formula & symmetry & case & functional & remark & result \\
\hline
Fe2CrCSn & P4/mmm & +3% uniaxial strain along [001] & r2SCAN+rVV10 & - & magnetic moment 1.39 μB per atom \\
D1a MoNi$_{4}$ & - & -3% (001) biaxial strain & r²SCAN & without LO-TO splitting & highest zone-center phonon 286 cm⁻¹ \\
tetragonal InGaS$_{2}$ & I4/mcm, tetragonal & - & r²SCAN & doubtful & lowest optical phonon at the zone centre (negative if imaginary) -62.53 cm⁻¹ \\
MgCuO₂ & P4/mmm & - & r²SCAN & - & volume 10.0 Å³ per atom \\
chalcopyrite ZnSiAs2 & I-42d & - & r²SCAN & without LO-TO splitting & highest zone-center phonon 396 cm⁻¹ \\
rhombohedral LiLaNI & R3m, rhombohedral & keeping the LiLaNBr lattice & AM05 & - & calculated smallest direct gap 2.200 eV \\
orthorhombic Sc$_{4}$BS$_{3}$ & Cmmm, orthorhombic & - & r2SCAN+rVV10 & - & volume 17.0 Å³ per atom \\
orthorhombic Mn$_{4}$GaAl & Cmmm, orthorhombic & -3.6% (001) biaxial strain & r2SCAN+rVV10 & - & density of states within about 0.2 eV of the Fermi level 0.914 states/eV per atom; energy relative to the unstrained cell 48.33 meV/atom; mean in-plane stress, positive in tension -20.81 GPa \\